{"formula": "SrHfF6", "sg": "R-3m", "xc": "HSE06", "calculated smallest direct gap [eV]": 9.026}